| Formula | Case | Method | WBI of the Ga–N bond to the leaving group | IAO-derived charge of the gallium center [e] | Partial charge on the leaving nitrogen from intrinsic atomic orbital analysis [e] | Orbital energy of the HOMO [eV] | LUMO level (possibly a diffuse orbital) [eV] |
|---|---|---|---|---|---|---|---|
| aqueous GaF2(H2O)-NHGa(OH)2(H2O) | before any attack on the bond shown by the dash | ωB97M-V/SMD//B3LYP-D4 | 0.55 | 1.48 | -0.96 | -11.014 | 0.286 |